DFT results

crystal & space group & case & method & remark & energy of substitution [eV] \\
\hline
Ni$_3$Si$_4$ & R$\bar{3}$m & tin on the silicon site (6-fold site), 1 in every 16 substituted & PBEsol & - & 0.43 \\
Sr4PBiO & I4mm & Sn substituting for Bi, 1 in 5 & OFR2 & doubtful: it includes the strain energy of another functional's geometry & 1.49 \\
V$_2$Mo$_2$Al$_3$ & R$\bar{3}$m & tantalum on the molybdenum site, 1 in every 8 substituted & PET-OMat-S (machine-learned potential) & - & 0.44 \\
Ca$_2$Rh$_4$NiB$_4$ & Fmmm & gold on the rhodium site (site 1 of 2), 1 in every 12 substituted & HSE06 & - & 2.23 \\
1T-HfTe$_2$ & P$\bar{3}$m1 & zinc on the hafnium site, 1 in every 9 substituted & r2SCAN & doubtful: it includes the strain energy of another functional's geometry & 3.32 \\
Ga$_7$Te$_{10}$ & R32 & sodium on the gallium site (site 1 of 3), 1 in every 14 substituted & r2SCAN & - & 0.13 \\
Cu$_2$GeS$_3$ & Imm2 & zinc on the copper site, 1 in every 10 substituted & PBEsol & - & -0.34 \\
Bi$_2$S$_2$Se & - & arsenic on the selenium site in a sheet, 1 in every 7 substituted & rMS-RPBEl & doubtful: it includes the strain energy of another functional's geometry & 1.70 \\
Ba$_5$Ga$_5$Sn & P$\bar{6}$m2 & silicon on the gallium site (3-fold site), 1 in every 20 substituted & HSE06 & doubtful: it includes the strain energy of another functional's geometry & 0.31 \\
NaCl-type SnSe & - & tungsten on the tin site, 1 in every 16 substituted & MACE-MPA-0 (machine-learned potential) & - & 2.44 \\
Sm3AlC & Pm-3m & Sn substituting for Al, 1 in 8 & HSE06 & - & -1.80 \\
GaAlTe$_2$ & P$\bar{6}$m2 & silicon on the gallium site, 1 in every 8 substituted & LDA & doubtful: it includes the strain energy of another functional's geometry & 1.52 \\
Li$_5$HF$_4$ & R$\bar{3}$m & palladium on the lithium site (site 2 of 3), 1 in every 20 substituted & r2SCAN & - & 2.97 \\
In$_4$Al$_3$PAs$_6$ & R3m & tin on the indium site (site 1 of 4), 1 in every 12 substituted & LDA & doubtful: it includes the strain energy of another functional's geometry & 0.96 \\
Mg$_3$ZnAl$_3$ & P6$_3$/m & mercury on the aluminum site, 1 in every 12 substituted & LDA & doubtful: it includes the strain energy of another functional's geometry & -0.66 \\
TiW2NbSe8 & P-6m2 & Ta substituting for W, 1 in 8 & rVV10 & - & -0.80 \\